compound & symmetry & case & observed & method & ΔH$_{f}$ [eV per atom] \\
\hline
Zr4Mn3Fe3Co2 & P-6m2 & - & - & DFT (r2SCAN) & -0.20 \\
NiCo$_{2}$Ge$_{6}$ & No. 71 & - & - & DFT (r2SCAN) & -0.06 \\
Ru$_{2}$NiSc$_{2}$Si & No. 63 & - & - & DFT (PBEsol) & -0.69 \\
Ga$_{3}$Pt$_{12}$Nb & No. 123 & - & - & DFT (r2SCAN) & -0.55 \\
SnZnK$_{2}$Te$_{4}$ & No. 121 & - & - & r²SCAN+rVV10 & -0.77 \\
B2 PdY & - & - & PdY (phase not stated): formation enthalpy -190 kJ/mol (298 K, high temperature calorimetry) & DFT (r2SCAN) & -0.89 \\
Y$_{3}$SbO$_{7}$ & No. 63 & - & - & DFT (r2SCAN) & -3.25 \\
HfPb$_{3}$O$_{8}$ & No. 13 & - & - & hybrid DFT (HSE06) & -1.45 \\
BaSi$_{4}$O$_{9}$ & No. 40 & - & - & hybrid DFT (HSE06) & -2.98 \\
Pt$_{6}$IrTi$_{6}$Ge$_{2}$As$_{5}$ & No. 1 & - & - & DFT (r2SCAN) & -0.91 \\
Co$_{5}$Mg$_{2}$SiB$_{2}$ & No. 127 & - & - & DFT (r2SCAN) & -0.28 \\
PtBa$_{3}$O$_{4}$ & No. 35 & - & - & HSEsol & -2.21 \\
Co$_{3}$CaAs$_{8}$O$_{16}$ & No. 117 & - & - & r²SCAN+U & -1.50 \\
LaSr$_{2}$O$_{3}$ & No. 139 & - & - & r²SCAN+rVV10 & -3.03 \\
ZnSn$_{5}$P$_{6}$O$_{24}$ & No. 146 & - & - & DFT (r2SCAN) & -2.13 \\
ScFrTe$_{2}$ & No. 15 & - & - & DFT (r2SCAN) & -1.37 \\
Cd$_{15}$PdGe$_{8}$Si$_{8}$P$_{32}$ & No. 82 & - & - & r²SCANh & -0.23 \\
VCuO$_{3}$ & No. 2 & - & - & r²SCAN+U & -1.77 \\
Bi$_{4}$Ni$_{3}$Ca$_{3}$ & No. 220 & - & - & r²SCAN+rVV10 & -0.42 \\
Nb$_{49}$Ge$_{15}$ & No. 1 & spin polarization neglected & - & DFT (r2SCAN) & -0.32 \\
Ag$_{3}$GeO$_{4}$ & No. 218 & - & - & DFT (r2SCAN) & -0.76 \\
Lu$_{2}$Ca$_{9}$O$_{12}$ & No. 12 & - & - & hybrid DFT (HSE06) & -3.11 \\
Ga$_{2}$AgYb & No. 62 & - & - & DFT (r2SCAN) & -0.51 \\
TaTe2 & R3m & - & - & r²SCAN+rVV10 & -0.41 \\
Ga$_{2}$Ta$_{6}$Ge$_{9}$As & No. 5 & - & - & DFT (r2SCAN) & -0.23 \\
Sn$_{4}$Ir$_{2}$GeSi & No. 4 & - & - & DFT (r2SCAN) & -0.18 \\
Cu$_{3}$LaS$_{3}$ & No. 148 & - & - & HSE06+D3 & -1.07 \\
PmI$_{3}$ & No. 194 & - & - & r²SCAN+D4 & -1.58 \\
Be$_{2}$PdRu & No. 51 & - & - & DFT (PBEsol) & -0.41 \\
Co$_{2}$BaF$_{6}$ & No. 225 & - & - & hybrid DFT (HSE06) & -3.00 \\
Ta$_{4}$Hf$_{4}$GeSi$_{8}$As$_{3}$SeS$_{3}$ & No. 99 & - & - & DFT (r2SCAN) & -0.79 \\
La$_{4}$NaKGe$_{2}$Te$_{3}$ & No. 156 & - & - & DFT (PBEsol) & -1.09 \\